Computed values

Calculations on a Rh(110)/m-HfO₂(001) (P21/c)/Rh(110) capacitor under short-circuit boundary conditions (8 cation planes thick, clamped to the polar phase's lattice, twofold axis a along the polar phase's long axis, fcc Rh strained to fit the film, abrupt single-domain model, planes counted from an interface, mean of both sides) with r²SCAN+rVV10 (remark: not checked against measurements) yield a Bader charge averaged over the cations in cation plane 1 of 2.50 e, a Bader charge averaged over the cations in cation plane 2 of 2.64 e, a Bader charge averaged over the cations in cation plane 3 of 2.64 e and a Bader charge averaged over the cations in cation plane 4 of 2.64 e.
Calculations on the Pt(111)/w-Al₀.₆₇Sc₀.₃₃N(0001)/Pt(111) capacitor in short circuit (8 cation planes thick, ordered alloy with zigzag chains of the rarer cation, fcc Pt strained to fit the film, abrupt single-domain model, with 1 N removed and 1 O added for each outermost cation at its top interface, polarized toward the top interface, planes counted from the interface that the polarization points away from) with r²SCAN+rVV10 (remark: not checked against measurements) yield a Bader charge averaged over the cations in cation plane 1 of 2.23 e, a Bader charge averaged over the cations in cation plane 2 of 2.23 e, a Bader charge averaged over the cations in cation plane 3 of 2.23 e, a Bader charge averaged over the cations in cation plane 4 of 2.23 e, a Bader charge averaged over the cations in cation plane 5 of 2.23 e and a Bader charge averaged over the cations in cation plane 6 of 2.23 e.
With r²SCAN+rVV10, we obtain for the TiN/o-Hf₀.₅Zr₀.₅O₂/TiN stack in short circuit ((001)-oriented Pca2_1 film, Ti-terminated (111) electrodes) (8 cation planes thick, ordered alloy, rock-salt TiN strained to fit the film, abrupt single-domain model, polarization counted from cubic fluorite, with Ta in place of the metal of the electrode's first plane at its top interface, polarized toward the top interface, planes counted from the interface that the polarization points away from) (remark: not checked against measurements) a Bader charge averaged over the cations in cation plane 1 of 2.22 e, a Bader charge averaged over the cations in cation plane 2 of 2.67 e, a Bader charge averaged over the cations in cation plane 3 of 2.67 e, a Bader charge averaged over the cations in cation plane 4 of 2.67 e, a Bader charge averaged over the cations in cation plane 5 of 2.67 e and a Bader charge averaged over the cations in cation plane 6 of 2.67 e.
With r²SCAN+rVV10, we obtain for a Pt(110)/m-Hf₀.₅Zr₀.₅O₂(001) (P21/c)/Pt(110) capacitor under short-circuit boundary conditions (8 cation planes thick, ordered alloy, clamped to the polar phase's lattice, twofold axis a along the polar phase's long axis, fcc Pt strained to fit the film, abrupt single-domain model, planes counted from an interface, mean of both sides) (remark: not checked against measurements; the electrode is strained by up to 5.7%; an electrode reconstructed) a Bader charge averaged over the cations in cation plane 1 of 2.54 e, a Bader charge averaged over the cations in cation plane 2 of 2.66 e, a Bader charge averaged over the cations in cation plane 3 of 2.66 e and a Bader charge averaged over the cations in cation plane 4 of 2.66 e.